Computed values

| Compound | Case | Theory | Remark | Reactant complex energy with respect to the isolated molecule and the empty glass [eV] |
|---|---|---|---|---|
| amorphous LaAlO3 network | reaction La-O + H2 → La-H + H-O of one molecule with one La-O bond, one 2.79 Å bond, chosen for its low-lying saddle point, between the attacked La (bonded to 6 O) and the leaving O (bonded to 4 La, at 87°, 127° and 130° to the bond) | rev-vdW-DF2 on r²SCAN+rVV10 geometries | not checked against measurements; a learned potential made the glass; the search is unsure in glasses with a metal | 0.03 |